Calculated properties

t-ZrO₂, +3% shear strain between [001] and [100] by r2SCAN => effective mass of electrons 0.85 m₀
cubic ZnCr₂Se₄ [Fd3̄m, No. 227], -2.4% uniaxial strain along [111] by HSEsol => computed energy gap 0.9 eV; vs measured: unstrained ZnCr2Se4 (spinel, Fd-3m): optical gap 1.28 eV (optical measurement)
rhombohedral BiSbTe₃ [R3m, No. 160], +1.5% uniaxial strain along [11-20] by LDA => ΔE vs. the undeformed cell 1.179 meV per atom, uniaxial stress (+ tensile, − compressive) 0.760 GPa
orthorhombic Hf₂ZrTiO₈ [Pmm2, No. 25], +2% biaxial strain in the (001) plane by PBE => effective mass of electrons 1.32 m₀